{"compound": "CH₃CHI on EtCp-precovered Rh(111) (1.9 EtCp/nm²)", "system": "slab cell with a surface area of 1.57 nm²", "method": "rev-vdW-DF2", "shortest bond from adsorbate C to surface Rh [Å]": 2.01, "shortest bond from adsorbate I to surface Rh [Å]": 2.70, "longest C-H bond length within the adsorbate [Å]": 1.11, "C-C bond length within the adsorbate [Å]": 1.51, "C-I bond length within the adsorbate [Å]": 2.30}